CrMn2Co in Fm-3m by PBEsol+SOC (remark: doubtful) => net magnetization 1.23 Bohr magnetons per atom
Ta5Hf2 in I4/mmm, No. 139 by PET-OMAD-S (machine-learned potential) => formation energy from the elements 0.05 eV/atom